Computed values

optB88-vdW run on NiRu2B2 (P4/mbm), aluminum replacing nickel, 1 of 8 replaced (remark: doubtful: it includes the strain energy of another functional's geometry) finished: substitution energy = -0.34 eV
SOGGA11 run on CdCu2SiS3Se (Cm), chlorine replacing sulfur (site 1 of 2), 1 of 12 replaced (remark: doubtful) finished: substitution energy = 0.91 eV
r²SCAN run on AlGa3As4 (R3m), lead replacing aluminum (site 2 of 2), 1 of 6 replaced finished: substitution energy = 2.31 eV
GGA-PBEsol run on Y2CaSe4 (Imma), chlorine replacing selenium (4-fold site), 1 of 32 replaced (remark: doubtful) finished: substitution energy = -0.76 eV
r²SCAN+rVV10 run on BaB2GeO6 (R-3), nitrogen replacing oxygen, 1 of 24 replaced finished: substitution energy = 4.81 eV
GGA-PBEsol run on chalcopyrite AlCuTe2, cadmium replacing copper, 1 of 8 replaced finished: substitution energy = 0.89 eV
DFT-LDA run on β-InSe (P6_3/mmc), gallium replacing indium, 1 of 16 replaced (remark: doubtful: it includes the strain energy of another functional's geometry) finished: substitution energy = -0.01 eV
GGA-PBEsol run on InFe7N2 (Fm-3m), silicon replacing indium, 1 of 4 replaced finished: substitution energy = -1.93 eV
HSE run on Bi3AsS3 (P21/m), Sn substituting for As, 1 in 4 (remark: doubtful: it includes the strain energy of another functional's geometry) finished: substitution energy = 1.55 eV
DFT-LDA run on trirutile-type Ta2NiO6, scandium replacing tantalum, 1 of 8 replaced (remark: doubtful: it includes the strain energy of another functional's geometry) finished: substitution energy = 0.85 eV
GGA-PBEsol run on AgSbTe2 (I4_1/amd), lead replacing antimony, 1 of 8 replaced (remark: doubtful) finished: substitution energy = -0.42 eV
GGA-PBEsol run on Al3AgTi2 (C2/m), copper replacing silver, 1 of 6 replaced finished: substitution energy = -0.16 eV
r²SCAN+SOC run on Ga4Cu4Ca3 (I-43m), platinum replacing copper, 1 of 16 replaced (remark: doubtful: it includes the strain energy of another functional's geometry) finished: substitution energy = -1.52 eV
HSE run on KTaN2 (I-42d), C substituting for N, 1 in 16 (remark: doubtful: it includes the strain energy of another functional's geometry) finished: substitution energy = 4.02 eV
r²SCAN run on Ga4In4SSe7 (Cm), iron replacing gallium (site 1 of 4), 1 of 8 replaced (remark: doubtful: it includes the strain energy of another functional's geometry) finished: substitution energy = 1.63 eV
r²SCAN run on CuAu2 (I4/mmm), nickel replacing gold, 1 of 18 replaced finished: substitution energy = 0.43 eV